* Mn1 Ni6 Sb1 (space group P-6m2): GGA-PBEsol (remark: not the ground state) electronic DOS in a window of about ±0.4 eV centered on the Fermi energy 1.105 states/eV per atom, electron spin polarization in an energy window around EF 5.65 %, Hill shear modulus 75.27 GPa, polycrystalline Young's modulus (Hill) 200.0 GPa, second-order elastic constant C11 303.1 GPa, second-order elastic constant C12 148.1 GPa
* Al3 As2 Ga1 Sb2 (space group Amm2): SCAN calculated band gap Eg 0.66 eV
* (11-20)-oriented Co1 Ir3 surface (space group R-3m), slab thickness = 4.0 Å: PBEsol+DMFT calculated band gap Eg 0.00 eV
* Co1 Pd3 Se6 (space group R-3), point defect Sn_{Pd} (8-fold site), 1 in every 12 substituted: r²SCAN a-axis length 6.366 Å, cell length c 17.60 Å, mean dopant-site bond length (CN = 8) 2.887 Å, ΔV_atom/V_atom 4.418 %
* Ag1 Ba2 Hf1 Li1 S5 (space group P-1): GGA-PBEsol cell volume per atom 23.0 A^3/atom
* (11-20)-oriented Au1 Ga1 surface (space group P6_3/mmc), slab thickness = 7.7 Å: GGA-PBEsol surface energy 0.93 J/m2
* Co2 Ir1 Rh1 (space group I-4m2), neutral point defect Co_{Ir}, 36-atom cell, μi = μi(pure element): GGA-PBEsol energy of formation 0.27 eV
* InGaBP3 (space group Cm), (010) surface, 5.5 Å film: HSE calculated smallest valence-to-conduction band gap at the same k-point 1.294 eV
* Au5Ga2Ge2 (space group C2/m): PET-OMAD-S (machine-learned potential) K0 81 GPa
* Cd6 S1 Te5 (space group P3m1), point defect As_{Te} (site 1 of 5), 1 in every 15 substituted: HSE (remark: doubtful: the k-mesh, or the interpolation on it, may be too coarse) total spin moment ms of the cell 0.000 μ_B, largest local magnetic moment (spin contribution) 0.000 μ_B
* TiGa6 (space group P63/mmc), Sc substituting for Ti, 1 in 6: r²SCAN electronic DOS in a window of about ±0.4 eV centered on the Fermi energy 0.354 states/eV per atom
* SrYCuS3 (space group P21/m), (010) surface, 3.9 Å film: r2SCAN+D3(BJ) (remark: doubtful: it includes the strain energy of another functional's geometry) surface energy 0.84 J/m2